First-principles data

Al$_{4}$CdAs$_{2}$P$_{2}$S in #6, (001)-plane biaxial strain: +0.75%
functional: r²SCAN
V/N: 22 Å3/atom